According to r²SCAN, a neutral N vacancy (site 8 of 8) in In6GaAlN8 (space group Pm) (32-atom cell) (remark: doubtful) has a net spin moment of the cell of 0.499 μB and a largest spin moment on one atom of 0.020 μB.
According to AM05, a (11-20)-oriented rhombohedral Hg₃ZnSe₂Te₂ surface (space group R3m) (4.4 Å thick film) has an electron affinity of 3.52 eV.
At the HSE level, a (010)-oriented monoclinic Na₂TlAs surface (space group P2₁/m) (11.3 Å thick film) shows a computed smallest direct gap of 1.196 eV.
According to HSE12s+SOC, a freestanding sheet of rhombohedral CoI₃ (space group R-3) (thickness of 3 layers) has a computed smallest direct gap of 1.466 eV.
According to r2SCAN+D3(BJ), Sn substituting for In in InSiTe3 (space group P-31m) (1 in 6) has a computed gap between filled and empty levels of 0.000 eV.
According to PET-OMat-S (machine-learned potential), monoclinic Cd₅STe₃Se (space group Pm) has a bulk modulus of 39 GPa.
At the r2SCAN+rVV10 level, the point defect Be_P in orthorhombic Ag₃PSe₄ (space group Pmn2₁) (on 1 of 4 sublattice sites) shows a computed widest gap near the Fermi level of 0.908 eV and a computed gap between filled and empty levels of 0.000 eV.
According to GGA-PBEsol, tetragonal LiAg₃Br₄ (space group I-42m) has a computed widest gap near the Fermi level of 1.579 eV and a computed gap between filled and empty levels of 1.579 eV.
At the r²SCAN level, the point defect Rh_Co in tetragonal LaCoC₂ (space group P4₁) (with 25% rhodium) shows a computed gap between filled and empty levels of 0.000 eV.
At the GGA-PBEsol level, the (11-20) surface of Co2AgAl (space group P3m1) (8.1 Å film) shows a work function of 4.30 eV.
According to GGA-PBEsol, orthorhombic LaZn₂GaGe (space group Imm2) has an elastic Debye temperature of 297.3 K.
At the r2SCAN+D3(BJ)-ATM level, a (100)-oriented orthorhombic Sr₃Al₂SnGe surface (space group Imm2) (6.5 Å thick film) shows a work function of 3.17 eV.
According to PET-OMat-S (machine-learned potential), a (110)-oriented tetragonal TaCoAl₂ surface (space group P4/mmm) (10.0 Å thick film) has a surface energy of 1.97 J/m².
According to MACE-MPA-0 (machine-learned potential), the point defect Ni_Pt in trigonal PtCuAl (space group P-3m1) (on 1 of 12 sublattice sites) has a substitution energy of 0.81 eV.
According to sX-LDA, a (001)-cut slab of InSn₂ (≈7 Å thick, Sn → Sb substitution at the outermost Sn sites) has a computed band gap of 0.00 eV.
At the HSE level, MnRhAs (space group P63mc) (remark: doubtful: it includes the strain energy of another functional's geometry) shows a formation energy of -0.54 eV per atom.